Simulation summary

compound  symmetry  theory  magnetic moment [μB/atom]
defect pyrochlore CsW$_2$O$_6$  -  r2SCAN meta-GGA  0.11
In2 N2 Sc3 Zr1  P3m1  r2SCAN meta-GGA  0.00
S4 Sb1 Tl3  P-1  r2SCAN+rVV10  0.00
K1 N1 O3  P6$_3$mc  r2SCAN meta-GGA  0.00
Al1 Ir3 Sc2 Zr4  P4/mbm  r2SCAN meta-GGA  0.00
Ba2CuS2Cl2  I4/mmm  r2SCAN+rVV10  0.00
Al1 Bi1 Cl6  P-31c  r2SCAN+rVV10  0.00
Ti3 W2 Zn1  P-3m1  r2SCAN meta-GGA  0.00
Cr1 Pb1 Se2  Cmcm  r2SCAN meta-GGA  0.00
CaZnNF  R-3m  r2SCAN meta-GGA  0.00
Hg1 P4  P2/m  r2SCAN+rVV10  0.00
Ba2 K2 S4 Te1  C2/m  r2SCAN meta-GGA  0.00
Cu3 Sn1  Pnma  r2SCAN meta-GGA  0.00
Cu2 Zn1 Zr2  P4/mbm  DFT (PBEsol)  0.00
YIrSn  P-62m  r2SCAN+rVV10  0.00
Ag1 Br5 Pb2  C2/c  r2SCAN+rVV10  0.00